Calculated properties

With PBEsol, we obtain for AlMg₆Zn (No. 65) (ordered variant in Cmmm) an energy of formation of 0.0 eV per atom. Calculations on NiRh₃ (No. 166) with TM (remark: doubtful: it includes the strain energy of another functional's geometry) yield an energy of formation of 0.0 eV per atom. Calculations on Cd5Sn3 (P4/mmm) with rev-vdW-DF2 yield an energy of formation of 0.1 eV per atom. With r²SCAN, we obtain for CaF₆Mo (No. 166) an energy of formation of -3.2 eV per atom. With HSE06, we obtain for K5AgO2Po (P4/mmm) an energy of formation of -1.0 eV per atom. With MS-PBEl, we obtain for VMnFeIn (F-43m) (remark: doubtful) an energy of formation of 0.0 eV per atom. With r²SCAN, we obtain for Ag₂AlCu₉Ni₃ (No. 8) (remark: doubtful) an energy of formation of 0.1 eV per atom. With HSE06, we obtain for BaMn₂Pb₂ (No. 139) (remark: doubtful: it includes the strain energy of another functional's geometry) an energy of formation of -0.3 eV per atom. With r2SCAN+D3(BJ), we obtain for F₆HPd (No. 12) an energy of formation of -1.2 eV per atom. Calculations on VTa2Si2 (P4/mbm) with LDA (remark: doubtful: it includes the strain energy of another functional's geometry) yield an energy of formation of -0.6 eV per atom. With r²SCAN, we obtain for MnRhZr₄ (No. 97) an energy of formation of -0.2 eV per atom. Calculations on HfZrSe2Te2 (Cm) with rev-vdW-DF2 yield an energy of formation of -1.1 eV per atom.